RPBE on rescaled rev-vdW-DF2 geometries predicts that F substituting for one Rh atom at a depth of 2.3 Å in Al/Rh-terminated RhAl(110) (structural relaxation displaces fluorine from the site) (remark: the same calculation in rev-vdW-DF2 missed its lab check on pure metals; metastable, as the impurity lies over 1 eV lower away from the site) has an E$_{f}$(F_Rh) vs. HF(g) − 0.5 H$_{2}$(g) and solid Rh of 2.89 eV and an energy of the impurity at this site relative to the same kind of site 4.3 Å deep (negative means more stable here) of -0.55 eV.